| formula | space group | system | theory | ionisation energy [eV] | expt. |
|---|---|---|---|---|---|
| GeSi₃(112̄0) | No. 156 | 5.8 Å film with H-terminated surfaces | PBEsol | 5.12 | - |
| beta-cristobalite silicon dioxide(110) | No. 122 | film thickness 8.8 Å | rSCAN | 8.57 | SiO2 (amorphous): ionisation energy = 9.4 eV |